Task: estimate the HSE06 ΔSCF on r2SCAN geometries result for the complex formed by Ag replacing Zn and a S vacancy in zinc-blende ZnS (charge -1, atom: Ag with 3 Zn at 2.66 Å and 3 S at 2.75 Å, part of the defect) (remark: such values missed their lab check, which had only other elements).
Answer: Ag 3d core-level binding energy shift relative to substitutional Ag on the Zn site in charge state -1 1.28 eV